Computed values

HgIn2Se4 (space group Fd-3m), neutral In vacancy by r²SCAN+rVV10 -> net moment change per monovacancy (ΔM_vac) 0.00 μB